DFT results

amorphous indium gallium zinc oxide with an atomic ratio of In:Ga:Zn = 1:3:2, O atom (bonded to 1 In, 1 Ga and 1 Zn; to 1 In, 1 Ga and 2 Zn without the defect; 3.40 Å from the defect) at interstitial H (charge -1; as a hydroxyl; nearest metals Ga at 2.5 Å, Zn at 2.5 Å, Zn at 2.6 Å, Ga at 2.7 Å and In at 2.9 Å) by DFT (r2SCAN) (remark: not checked against measurements; a learned potential made the glass; metals trap two of the electrons, and in HSE06 such forms are almost never as stable as charge +1; includes a lasting rearrangement of the glass; without the cell's charged background, about 0.2 eV higher per unit of positive charge; with the core hole its sign may differ) -> initial-state O 1s core-level binding energy shift relative to the O average in the defect-free film -0.20 eV, change in the atom's initial-state O 1s binding energy on introducing the defect 0.11 eV
non-crystalline In-Ga oxide of metal composition In:Ga = 1:2, O atom (bonded to 1 In and 2 Ga; 3.42 Å from the defect) at interstitial H (charge -1; as a hydroxyl; nearest metals Ga at 2.4 Å, In at 2.8 Å, Ga at 2.9 Å, Ga at 3.1 Å and Ga at 3.4 Å) by DFT (r2SCAN) (remark: not checked against measurements; a learned potential made the glass; metals trap two of the electrons, and in HSE06 such forms are almost never as stable as charge +1; without the cell's charged background, about 0.2 eV higher per unit of positive charge; with the core hole its sign may differ) -> initial-state O 1s core-level binding energy shift relative to the O average in the defect-free film 0.10 eV, change in the atom's initial-state O 1s binding energy on introducing the defect -0.24 eV
amorphous In-Ga-Zn oxide (In:Ga:Zn = 2:1:3), O atom (bonded to 1 In, 1 Ga and 2 Zn; 2.86 Å from the defect) at interstitial H (charge -1; as H on metal; nearest metals In at 1.8 Å, Ga at 1.9 Å, Zn at 2.5 Å, Zn at 3.2 Å and In at 3.3 Å) by DFT (r2SCAN) (remark: not checked against measurements; a learned potential made the glass; usually not the lowest form at this charge; includes a lasting rearrangement of the glass; without the cell's charged background, about 0.2 eV higher per unit of positive charge; with the core hole its sign may differ) -> initial-state O 1s core-level binding energy shift relative to the O average in the defect-free film 0.24 eV, change in the atom's initial-state O 1s binding energy on introducing the defect 0.00 eV
Ga2O3 in the amorphous state, O atom (bonded to 3 Ga; 3.10 Å from the defect) at an O vacancy holding one H (charge +1; as H on metal; the missing O was bonded to 3 Ga; nearest metals Ga at 1.9 Å, Ga at 1.9 Å, Ga at 2.2 Å, Ga at 3.2 Å and Ga at 3.4 Å) by DFT (r2SCAN) (remark: not checked against measurements; a learned potential made the glass; without the cell's charged background, about 0.2 eV higher per unit of positive charge; with the core hole its sign may differ) -> initial-state O 1s core-level binding energy shift relative to the O average in the defect-free film 0.68 eV, change in the atom's initial-state O 1s binding energy on introducing the defect 0.32 eV